Calculated properties

formula	case	method	N(E) within ~0.2 eV of E_F [states/eV per atom]
Zr2YCa3N6	slab model of the (010) surface, ~10 Å slab cut parallel to {11-20} of the hexagonal parent structure, with Sr occupying the outermost Ca sites	r2SCAN	0.554